{"formula": "CH3Cl adsorbate on Ni-terminated δ-Ni2Si(100) (lattice axes b < a < c)", "xc": "r²SCAN+rVV10//rev-vdW-DF2", "remark": "the same calculation in rev-vdW-DF2 missed its lab check on binding energies", "Gibbs free energy change on adsorption (harmonic) at 200 °C and 10 Pa [eV]": 0.20, "Gibbs free energy change on adsorption (harmonic) at 300 °C and 10 Pa [eV]": 0.41, "Gibbs free energy change on adsorption (harmonic) at 400 °C and 10 Pa [eV]": 0.62}
{"formula": "Al(CH3)Cl2 on the Al-terminated (110) surface of Al3Ta", "xc": "rev-vdW-DF2", "remark": "this method missed its lab check on binding energies", "Gibbs free energy change on adsorption (harmonic) at 200 °C and 10 Pa [eV]": -0.70, "Gibbs free energy change on adsorption (harmonic) at 300 °C and 10 Pa [eV]": -0.44, "Gibbs free energy change on adsorption (harmonic) at 400 °C and 10 Pa [eV]": -0.18}
{"formula": "CH3CH2CH2N(CH3)CH3 on Al-terminated θ-CuAl2(001)", "xc": "optB88-vdW//rev-vdW-DF2", "remark": "the same calculation in rev-vdW-DF2 missed its lab check on binding energies", "Gibbs free energy change on adsorption (harmonic) at 200 °C and 10 Pa [eV]": 0.25, "Gibbs free energy change on adsorption (harmonic) at 300 °C and 10 Pa [eV]": 0.52, "Gibbs free energy change on adsorption (harmonic) at 400 °C and 10 Pa [eV]": 0.80}
{"formula": "O2 adsorbed on Si-terminated NbSi2(10-12)", "xc": "optB88-vdW//rev-vdW-DF2", "remark": "the same calculation in rev-vdW-DF2 missed its lab check on binding energies; some starts fell apart, so it may be short-lived", "Gibbs free energy change on adsorption (harmonic) at 200 °C and 10 Pa [eV]": -1.53, "Gibbs free energy change on adsorption (harmonic) at 300 °C and 10 Pa [eV]": -1.29, "Gibbs free energy change on adsorption (harmonic) at 400 °C and 10 Pa [eV]": -1.05}
{"formula": "WCl3 adsorbed on W(110)", "xc": "RPBE//rev-vdW-DF2", "remark": "the same calculation in rev-vdW-DF2 missed its lab check on binding energies; some starts fell apart, so it may be short-lived", "Gibbs free energy change on adsorption (harmonic) at 200 °C and 10 Pa [eV]": -2.77, "Gibbs free energy change on adsorption (harmonic) at 300 °C and 10 Pa [eV]": -2.47, "Gibbs free energy change on adsorption (harmonic) at 400 °C and 10 Pa [eV]": -2.18}
{"formula": "BCl3 adsorbed on the Mo (111) facet", "xc": "r²SCAN+rVV10//rev-vdW-DF2", "remark": "the same calculation in rev-vdW-DF2 missed its lab check on binding energies", "Gibbs free energy change on adsorption (harmonic) at 200 °C and 10 Pa [eV]": -1.69, "Gibbs free energy change on adsorption (harmonic) at 300 °C and 10 Pa [eV]": -1.44, "Gibbs free energy change on adsorption (harmonic) at 400 °C and 10 Pa [eV]": -1.21}
{"formula": "AlH(CH3)F adsorbed on Al/Rh-terminated RhAl(110)", "xc": "r²SCAN+rVV10//rev-vdW-DF2", "remark": "the same calculation in rev-vdW-DF2 missed its lab check on binding energies", "Gibbs free energy change on adsorption (harmonic) at 200 °C and 10 Pa [eV]": -1.76, "Gibbs free energy change on adsorption (harmonic) at 300 °C and 10 Pa [eV]": -1.49, "Gibbs free energy change on adsorption (harmonic) at 400 °C and 10 Pa [eV]": -1.23}
{"formula": "Al(N(CH3)2)I2 adsorbate on a γ-TiAl(110) slab with a terminating Al layer", "xc": "r²SCAN+rVV10//rev-vdW-DF2", "remark": "the same calculation in rev-vdW-DF2 missed its lab check on binding energies; some starts fell apart, so it may be short-lived; the slab's lower magnetic state isn't used", "Gibbs free energy change on adsorption (harmonic) at 200 °C and 10 Pa [eV]": -1.27, "Gibbs free energy change on adsorption (harmonic) at 300 °C and 10 Pa [eV]": -0.97, "Gibbs free energy change on adsorption (harmonic) at 400 °C and 10 Pa [eV]": -0.67}
{"formula": "CO2 on Mo/N-terminated β-Mo2N(001)", "xc": "RPBE//rev-vdW-DF2", "remark": "the same calculation in rev-vdW-DF2 missed its lab check on binding energies", "Gibbs free energy change on adsorption (harmonic) at 200 °C and 10 Pa [eV]": 0.24, "Gibbs free energy change on adsorption (harmonic) at 300 °C and 10 Pa [eV]": 0.49, "Gibbs free energy change on adsorption (harmonic) at 400 °C and 10 Pa [eV]": 0.74}
{"formula": "Si-terminated MoSi2(10-11) slab (hexagonal bulk structure) with SiH3F adsorbed", "xc": "rev-vdW-DF2", "remark": "this method missed its lab check on binding energies", "Gibbs free energy change on adsorption (harmonic) at 200 °C and 10 Pa [eV]": 0.78, "Gibbs free energy change on adsorption (harmonic) at 300 °C and 10 Pa [eV]": 0.98, "Gibbs free energy change on adsorption (harmonic) at 400 °C and 10 Pa [eV]": 1.18}
{"formula": "SiH3CH2CHCH2 on the Si-terminated (111) surface of CoSi2", "xc": "r²SCAN+rVV10//rev-vdW-DF2", "remark": "the same calculation in rev-vdW-DF2 missed its lab check on binding energies", "Gibbs free energy change on adsorption (harmonic) at 200 °C and 10 Pa [eV]": 0.37, "Gibbs free energy change on adsorption (harmonic) at 300 °C and 10 Pa [eV]": 0.65, "Gibbs free energy change on adsorption (harmonic) at 400 °C and 10 Pa [eV]": 0.93}
{"formula": "TaCl5(ads) on nitrogen-terminated ε-TaN(10-11)", "xc": "r²SCAN+rVV10//rev-vdW-DF2", "remark": "the same calculation in rev-vdW-DF2 missed its lab check on binding energies", "Gibbs free energy change on adsorption (harmonic) at 200 °C and 10 Pa [eV]": -3.17, "Gibbs free energy change on adsorption (harmonic) at 300 °C and 10 Pa [eV]": -2.89, "Gibbs free energy change on adsorption (harmonic) at 400 °C and 10 Pa [eV]": -2.62}
{"formula": "NH3 adsorbed on the Ni (111) facet", "xc": "optB88-vdW//rev-vdW-DF2", "remark": "the same calculation in rev-vdW-DF2 missed its lab check on binding energies", "Gibbs free energy change on adsorption (harmonic) at 200 °C and 10 Pa [eV]": 0.13, "Gibbs free energy change on adsorption (harmonic) at 300 °C and 10 Pa [eV]": 0.34, "Gibbs free energy change on adsorption (harmonic) at 400 °C and 10 Pa [eV]": 0.55}
{"formula": "BH3 adsorbed on the Rh (111) facet", "xc": "r²SCAN+rVV10//rev-vdW-DF2", "remark": "the same calculation in rev-vdW-DF2 missed its lab check on binding energies; the slab's lower magnetic state isn't used", "Gibbs free energy change on adsorption (harmonic) at 200 °C and 10 Pa [eV]": -1.90, "Gibbs free energy change on adsorption (harmonic) at 300 °C and 10 Pa [eV]": -1.65, "Gibbs free energy change on adsorption (harmonic) at 400 °C and 10 Pa [eV]": -1.41}
{"formula": "Si2H6 adsorbed on RhSi(011) (MnP type, b < a < c setting) with Si termination", "xc": "optB88-vdW//rev-vdW-DF2", "remark": "the same calculation in rev-vdW-DF2 missed its lab check on binding energies; some starts fell apart, so it may be short-lived", "Gibbs free energy change on adsorption (harmonic) at 200 °C and 10 Pa [eV]": 0.50, "Gibbs free energy change on adsorption (harmonic) at 300 °C and 10 Pa [eV]": 0.76, "Gibbs free energy change on adsorption (harmonic) at 400 °C and 10 Pa [eV]": 1.03}
{"formula": "CH3NCH2 adsorbed at the (011) face of PtSi with Si termination (axis convention b < a < c)", "xc": "r²SCAN+rVV10//rev-vdW-DF2", "remark": "the same calculation in rev-vdW-DF2 missed its lab check on binding energies", "Gibbs free energy change on adsorption (harmonic) at 200 °C and 10 Pa [eV]": -0.96, "Gibbs free energy change on adsorption (harmonic) at 300 °C and 10 Pa [eV]": -0.69, "Gibbs free energy change on adsorption (harmonic) at 400 °C and 10 Pa [eV]": -0.43}
{"formula": "CH3 adsorbed on the Ru (10-11) facet", "xc": "optB88-vdW//rev-vdW-DF2", "remark": "the same calculation in rev-vdW-DF2 missed its lab check on binding energies", "Gibbs free energy change on adsorption (harmonic) at 200 °C and 10 Pa [eV]": -1.29, "Gibbs free energy change on adsorption (harmonic) at 300 °C and 10 Pa [eV]": -1.05, "Gibbs free energy change on adsorption (harmonic) at 400 °C and 10 Pa [eV]": -0.80}
{"formula": "ZnCl2 adsorbed on the Cu (111) facet", "xc": "rev-vdW-DF2", "remark": "this method missed its lab check on binding energies; some starts fell apart, so it may be short-lived", "Gibbs free energy change on adsorption (harmonic) at 200 °C and 10 Pa [eV]": -0.15, "Gibbs free energy change on adsorption (harmonic) at 300 °C and 10 Pa [eV]": 0.08, "Gibbs free energy change on adsorption (harmonic) at 400 °C and 10 Pa [eV]": 0.30}
{"formula": "IrF4 adsorbed on Ir(211)", "xc": "r²SCAN+rVV10//rev-vdW-DF2", "remark": "the same calculation in rev-vdW-DF2 missed its lab check on binding energies; some starts fell apart, so it may be short-lived", "Gibbs free energy change on adsorption (harmonic) at 200 °C and 10 Pa [eV]": -2.21, "Gibbs free energy change on adsorption (harmonic) at 300 °C and 10 Pa [eV]": -1.95, "Gibbs free energy change on adsorption (harmonic) at 400 °C and 10 Pa [eV]": -1.69}
{"formula": "CH3C(O)CHCCH2 adsorbed at the (011) face of IrSi with Si termination (axis convention b < a < c)", "xc": "RPBE//rev-vdW-DF2", "remark": "the same calculation in rev-vdW-DF2 missed its lab check on binding energies", "Gibbs free energy change on adsorption (harmonic) at 200 °C and 10 Pa [eV]": 0.05, "Gibbs free energy change on adsorption (harmonic) at 300 °C and 10 Pa [eV]": 0.37, "Gibbs free energy change on adsorption (harmonic) at 400 °C and 10 Pa [eV]": 0.69}
{"formula": "AlBr2I on the Al-terminated (110) surface of Al3Ti", "xc": "optB88-vdW//rev-vdW-DF2", "remark": "the same calculation in rev-vdW-DF2 missed its lab check on binding energies", "Gibbs free energy change on adsorption (harmonic) at 200 °C and 10 Pa [eV]": -0.90, "Gibbs free energy change on adsorption (harmonic) at 300 °C and 10 Pa [eV]": -0.63, "Gibbs free energy change on adsorption (harmonic) at 400 °C and 10 Pa [eV]": -0.36}
{"formula": "C2H6 adsorbed on Ru/Si-terminated CsCl-type RuSi(110)", "xc": "rev-vdW-DF2", "remark": "this method missed its lab check on binding energies", "Gibbs free energy change on adsorption (harmonic) at 200 °C and 10 Pa [eV]": 0.73, "Gibbs free energy change on adsorption (harmonic) at 300 °C and 10 Pa [eV]": 0.92, "Gibbs free energy change on adsorption (harmonic) at 400 °C and 10 Pa [eV]": 1.11}
{"formula": "SiCl4 adsorbed on Co/Si-terminated CoSi(100)", "xc": "r²SCAN+rVV10//rev-vdW-DF2", "remark": "the same calculation in rev-vdW-DF2 missed its lab check on binding energies; the slab's lower magnetic state isn't used", "Gibbs free energy change on adsorption (harmonic) at 200 °C and 10 Pa [eV]": 0.46, "Gibbs free energy change on adsorption (harmonic) at 300 °C and 10 Pa [eV]": 0.70, "Gibbs free energy change on adsorption (harmonic) at 400 °C and 10 Pa [eV]": 0.93}
{"formula": "SiCl2 on the Si-terminated (110) surface of Mo3Si", "xc": "r²SCAN+rVV10//rev-vdW-DF2", "remark": "the same calculation in rev-vdW-DF2 missed its lab check on binding energies", "Gibbs free energy change on adsorption (harmonic) at 200 °C and 10 Pa [eV]": -1.34, "Gibbs free energy change on adsorption (harmonic) at 300 °C and 10 Pa [eV]": -1.08, "Gibbs free energy change on adsorption (harmonic) at 400 °C and 10 Pa [eV]": -0.82}